[r²SCAN+rVV10] hydroxylated wurtzite ZnO(10-10) with 3.0 on-top OH, 3.0 μ-OH and 3.0 H2O per square nanometre, C atom (in C8H25HfN4; bonded to 3 H and N; one of 8 alike) of reacted Hf(NMe2)4 (turned into C8H25HfN4 (with H from the slab, on O)), 0.75 nm⁻² coverage (remark: other products may be lower): smallest bond length d(C–H) = 1.09 angstrom, longest C–H bond length = 1.10 angstrom, bonded C–N distance = 1.44 angstrom, vertical distance above the highest heavy atom of the adsorbate-free surface = 4.1 angstrom
[r²SCAN+rVV10] adsorbate-free (100) surface of Si0.5Ge0.5 with p(2×2)-ordered tilted dimers, C atom (bonded to 3 H and C; one of 2 alike) of intact adsorbed ZnEt2, 0.82 nm⁻² coverage (remark: one random arrangement of the alloy; at best metastable, as a reacted form is lower): smallest bond length d(C–H) = 1.09 angstrom, longest C–H bond length = 1.10 angstrom, length of the C–C bond = 1.53 angstrom, vertical distance above the highest heavy atom of the adsorbate-free surface = 2.2 angstrom
[r²SCAN+rVV10] β-Si3N4(10-10) surface with 4.5 NH2 and 4.5 NH groups per nm², C atom (bonded to 3 H and Al; C-Al 1.98 Å) of intact adsorbed AlMe2Cl, 0.76 nm⁻² coverage: smallest bond length d(C–H) = 1.09 angstrom, longest C–H bond length = 1.10 angstrom, vertical distance above the highest heavy atom of the adsorbate-free surface = 1.0 angstrom
[r²SCAN+rVV10] hydroxylated α-Al2O3(0001) surface with 15.3 bridging OH groups per nm², C atom (in a molecule with no bond to the surface; bonded to 3 H and N; one of 6 alike) of intact adsorbed SiH(NMe2)3, 0.73 nm⁻² coverage: smallest bond length d(C–H) = 1.09 angstrom, longest C–H bond length = 1.10 angstrom, bonded C–N distance = 1.47 angstrom, vertical distance above the highest heavy atom of the adsorbate-free surface = 2.8 angstrom
[r²SCAN+rVV10] clean m-HfO2(-111), C atom (bonded to 3 H and Al; C-Al 1.96 Å) of intact adsorbed AlMe3, 0.76 nm⁻² coverage: smallest bond length d(C–H) = 1.09 angstrom, longest C–H bond length = 1.10 angstrom, vertical distance above the highest heavy atom of the adsorbate-free surface = 3.0 angstrom
[r²SCAN+rVV10] clean (0001) surface of cobalt, C atom (bonded to 2 H and C, and to 2 Co of the surface; one of 2 alike) of intact adsorbed C2H4, 1.19 nm⁻² coverage: smallest bond length d(C–H) = 1.09 angstrom, longest C–H bond length = 1.12 angstrom, length of the C–C bond = 1.46 angstrom, closest C–Co contact distance to the surface = 2.06 angstrom, largest C(adsorbate)–Co(surface) bond distance = 2.25 angstrom, vertical distance above the highest heavy atom of the adsorbate-free surface = 1.8 angstrom
[r²SCAN+rVV10] bare Mo(110), C atom (in C8H21N2Si; bonded to 3 H and C; one of 6 alike) of reacted SiH2(NHtBu)2 (split into C8H21N2Si (on Mo) and H (on Mo)), coverage 0.65 per nm² (remark: other products may be lower): smallest bond length d(C–H) = 1.09 angstrom, longest C–H bond length = 1.10 angstrom, length of the C–C bond = 1.52 angstrom, vertical distance above the highest heavy atom of the adsorbate-free surface = 3.3 angstrom
[r²SCAN+rVV10] clean (110) surface of tungsten, C atom (bonded to 3 H and Al, and to W of the surface) of intact adsorbed AlMe2Cl, 0.88 nm⁻² coverage (remark: at best metastable, as a reacted form is lower): smallest bond length d(C–H) = 1.09 angstrom, longest C–H bond length = 1.11 angstrom, bonded C–Al distance = 2.04 angstrom, r(C_ads–W_surf) = 2.51 angstrom, vertical distance above the highest heavy atom of the adsorbate-free surface = 2.6 angstrom
[r²SCAN+rVV10] bare AlN(10-10), C atom (in C2H5; bonded to 3 H and C) of the adsorbed product of the step ZnEt2 → ZnEt* + Et*, coverage 1.08 per nm² (remark: the product may have lower forms): smallest bond length d(C–H) = 1.10 angstrom, longest C–H bond length = 1.11 angstrom, length of the C–C bond = 1.54 angstrom, vertical distance above the highest heavy atom of the adsorbate-free surface = 2.4 angstrom
[r²SCAN+rVV10] clean (111) surface of copper, C atom (bonded to 3 H and C; one of 3 alike) of intact adsorbed tBuOH, 1.14 nm⁻² coverage: smallest bond length d(C–H) = 1.09 angstrom, longest C–H bond length = 1.10 angstrom, length of the C–C bond = 1.52 angstrom, vertical distance above the highest heavy atom of the adsorbate-free surface = 3.3 angstrom
[r²SCAN+rVV10] SiO2(10-10) (α-quartz) hydroxylated with 7.6 vicinal silanols per nm², C atom (bonded to 3 H and Al; C-Al 1.98 Å; one of 2 alike) of intact adsorbed AlMe3, 0.76 nm⁻² coverage: smallest bond length d(C–H) = 1.09 angstrom, longest C–H bond length = 1.10 angstrom, vertical distance above the highest heavy atom of the adsorbate-free surface = 2.4 angstrom
[r²SCAN+rVV10] surface-hydroxylated bixbyite-structured Y2O3(111) bearing 3.1 bridge-bonded OH per nm², C atom (in C2H5O; bonded to 3 H and C) of reacted EtOH (split into C2H5O (on Y) and H (on O)), 0.52 nm⁻² coverage (remark: other products may be lower): smallest bond length d(C–H) = 1.09 angstrom, longest C–H bond length = 1.10 angstrom, length of the C–C bond = 1.53 angstrom, vertical distance above the highest heavy atom of the adsorbate-free surface = 1.4 angstrom
[r²SCAN+rVV10] clean (0001) surface of titanium, C atom (in C4H10NSi; bonded to 2 H and Si, and to 3 Ti of the surface) of reacted SiMe2(NMe2)2 (split into C4H10NSi (on Ti), 2 × H (on Ti) and C2H6N (on Ti)), 0.84 nm⁻² coverage (remark: other products may be lower): smallest bond length d(C–H) = 1.09 angstrom, longest C–H bond length = 1.12 angstrom, bonded C–Si distance = 1.91 angstrom, closest C–Ti contact distance to the surface = 2.27 angstrom, largest C(adsorbate)–Ti(surface) bond distance = 2.57 angstrom, vertical distance above the highest heavy atom of the adsorbate-free surface = 1.8 angstrom
[r²SCAN+rVV10] clean (0001) surface of ruthenium, C atom (bonded to 2 H and 2 C; one of 2 alike) of intact adsorbed BuPO3H2, 0.63 nm⁻² coverage: smallest bond length d(C–H) = 1.10 angstrom, longest C–H bond length = 1.11 angstrom, length of the C–C bond = 1.52 angstrom, vertical distance above the highest heavy atom of the adsorbate-free surface = 3.4 angstrom
[r²SCAN+rVV10] clean (111) surface of platinum, C atom (in C6H18N3Si; bonded to 3 H and N; C-N 1.45 Å) of reacted SiH(NMe2)3 (split into C6H18N3Si (on Pt) and H (on Pt)), 0.94 nm⁻² coverage (remark: other products may be lower): smallest bond length d(C–H) = 1.09 angstrom, longest C–H bond length = 1.10 angstrom, vertical distance above the highest heavy atom of the adsorbate-free surface = 3.6 angstrom